Simulation summary

compound & space group & theory & result \\
\hline
Cu6ZnAl5 & Immm & r2SCAN & ⟨V$_{Bader}$⟩(Cu) 17.1 Å^3; ⟨V$_{Bader}$⟩(Zn) 12.4 Å^3; ⟨V$_{Bader}$⟩(Al) 7.8 Å^3 \\
Ca2Rh4SnSb3 & P-4m2 & r2SCAN & ⟨V$_{Bader}$⟩(Ca) 14.4 Å^3; ⟨V$_{Bader}$⟩(Rh) 22.4 Å^3; ⟨V$_{Bader}$⟩(Sn) 20.8 Å^3; ⟨V$_{Bader}$⟩(Sb) 23.9 Å^3 \\
tetragonal IrTa$_{2}$V & P4$_{2}$/mmc & r2SCAN & ⟨V$_{Bader}$⟩(Ta) 14.6 Å^3; ⟨V$_{Bader}$⟩(V) 11.4 Å^3; ⟨V$_{Bader}$⟩(Ir) 23.3 Å^3 \\
monoclinic MoO$_{4}$Zr & C2/m & r²SCAN+U & ⟨V$_{Bader}$⟩(Zr) 10.1 Å^3; ⟨V$_{Bader}$⟩(Mo) 10.9 Å^3; ⟨V$_{Bader}$⟩(O) 13.2 Å^3 \\
monoclinic I$_{4}$InOTa & C2 & r²SCAN+rVV10 & ⟨V$_{Bader}$⟩(In) 27.5 Å^3; ⟨V$_{Bader}$⟩(Ta) 12.5 Å^3; ⟨V$_{Bader}$⟩(O) 14.6 Å^3; ⟨V$_{Bader}$⟩(I) 41.4 Å^3 \\
hexagonal AuCl$_{2}$Cs & P6$_{3}$/mmc & r²SCAN+rVV10 & ⟨V$_{Bader}$⟩(Cs) 38.8 Å^3; ⟨V$_{Bader}$⟩(Au) 36.5 Å^3; ⟨V$_{Bader}$⟩(Cl) 33.7 Å^3 \\
MgZr6Zn & P4/mmm & r2SCAN & ⟨V$_{Bader}$⟩(Mg) 6.6 Å^3; ⟨V$_{Bader}$⟩(Zr) 23.7 Å^3; ⟨V$_{Bader}$⟩(Zn) 23.0 Å^3 \\
NbWIrPt & Pmmm & r2SCAN & ⟨V$_{Bader}$⟩(Nb) 12.0 Å^3; ⟨V$_{Bader}$⟩(W) 14.3 Å^3; ⟨V$_{Bader}$⟩(Ir) 17.8 Å^3; ⟨V$_{Bader}$⟩(Pt) 17.8 Å^3 \\
orthorhombic Bi$_{2}$O$_{8}$RuY & Cmmm & r2SCAN & ⟨V$_{Bader}$⟩(Y) 12.8 Å^3; ⟨V$_{Bader}$⟩(Bi) 15.0 Å^3; ⟨V$_{Bader}$⟩(Ru) 10.3 Å^3; ⟨V$_{Bader}$⟩(O) 14.1 Å^3 \\
trigonal In$_{2}$S$_{2}$Se & P$\bar{3}$m1 & r²SCAN+rVV10 & ⟨V$_{Bader}$⟩(In) 16.1 Å^3; ⟨V$_{Bader}$⟩(Se) 27.7 Å^3; ⟨V$_{Bader}$⟩(S) 29.2 Å^3 \\
V2PdPt & Cmmm & r2SCAN & ⟨V$_{Bader}$⟩(V) 10.3 Å^3; ⟨V$_{Bader}$⟩(Pd) 17.0 Å^3; ⟨V$_{Bader}$⟩(Pt) 19.3 Å^3 \\
tetragonal Ba$_{4}$P$_{4}$Sn & P4$_{2}$/nmc & r²SCAN+rVV10 & ⟨V$_{Bader}$⟩(Ba) 29.6 Å^3; ⟨V$_{Bader}$⟩(Sn) 19.6 Å^3; ⟨V$_{Bader}$⟩(P) 39.3 Å^3 \\
Cu3Au-type Pt$_{3}$Zn & - & r2SCAN & ⟨V$_{Bader}$⟩(Pt) 16.5 Å^3; ⟨V$_{Bader}$⟩(Zn) 9.7 Å^3 \\
monoclinic AuCa$_{4}$Ni & C2/c & r2SCAN & ⟨V$_{Bader}$⟩(Ca) 18.9 Å^3; ⟨V$_{Bader}$⟩(Ni) 40.1 Å^3; ⟨V$_{Bader}$⟩(Au) 55.1 Å^3 \\
monoclinic Cu$_{2}$OSc$_{6}$ & P2$_{1}$/c & r2SCAN & ⟨V$_{Bader}$⟩(Sc) 13.4 Å^3; ⟨V$_{Bader}$⟩(Cu) 32.7 Å^3; ⟨V$_{Bader}$⟩(O) 12.4 Å^3 \\
cubic MnV & Pm$\bar{3}$m & r2SCAN & ⟨V$_{Bader}$⟩(V) 11.5 Å^3; ⟨V$_{Bader}$⟩(Mn) 14.8 Å^3 \\
Sn2GeTe3 & P-3m1 & r²SCAN+rVV10 & ⟨V$_{Bader}$⟩(Sn) 25.3 Å^3; ⟨V$_{Bader}$⟩(Ge) 20.9 Å^3; ⟨V$_{Bader}$⟩(Te) 35.6 Å^3 \\
tetragonal AgBaCuGe$_{2}$ & I$\bar{4}$m2 & r2SCAN & ⟨V$_{Bader}$⟩(Ba) 25.1 Å^3; ⟨V$_{Bader}$⟩(Cu) 16.9 Å^3; ⟨V$_{Bader}$⟩(Ag) 20.8 Å^3; ⟨V$_{Bader}$⟩(Ge) 22.5 Å^3 \\
monoclinic CuKTe$_{3}$Zr & P2$_{1}$/m & r²SCAN+rVV10 & ⟨V$_{Bader}$⟩(K) 21.9 Å^3; ⟨V$_{Bader}$⟩(Cu) 15.5 Å^3; ⟨V$_{Bader}$⟩(Zr) 14.9 Å^3; ⟨V$_{Bader}$⟩(Te) 41.9 Å^3 \\
monoclinic O$_{6}$Pb$_{2}$TiZr & Cc & r2SCAN & ⟨V$_{Bader}$⟩(Pb) 20.4 Å^3; ⟨V$_{Bader}$⟩(Zr) 10.0 Å^3; ⟨V$_{Bader}$⟩(Ti) 7.2 Å^3; ⟨V$_{Bader}$⟩(O) 13.1 Å^3 \\
monoclinic Al(HPO$_{4}$)(H$_{2}$PO$_{4}$)·4H$_{2}$O & P2$_{1}$ & r²SCAN+rVV10 & ⟨V$_{Bader}$⟩(Al) 3.2 Å^3; ⟨V$_{Bader}$⟩(H) 1.5 Å^3; ⟨V$_{Bader}$⟩(P) 2.8 Å^3; ⟨V$_{Bader}$⟩(O) 15.6 Å^3 \\
BaCuBS3 & C2/m & r2SCAN & ⟨V$_{Bader}$⟩(Ba) 26.7 Å^3; ⟨V$_{Bader}$⟩(Cu) 16.5 Å^3; ⟨V$_{Bader}$⟩(B) 4.3 Å^3; ⟨V$_{Bader}$⟩(S) 28.4 Å^3 \\
trigonal Cl$_{6}$SbTlZn & P312 & r²SCAN+rVV10 & ⟨V$_{Bader}$⟩(Tl) 32.8 Å^3; ⟨V$_{Bader}$⟩(Zn) 10.4 Å^3; ⟨V$_{Bader}$⟩(Sb) 18.8 Å^3; ⟨V$_{Bader}$⟩(Cl) 31.9 Å^3 \\
orthorhombic GeNiYb & Pnma & r2SCAN & ⟨V$_{Bader}$⟩(Yb) 15.2 Å^3; ⟨V$_{Bader}$⟩(Ni) 16.0 Å^3; ⟨V$_{Bader}$⟩(Ge) 20.3 Å^3 \\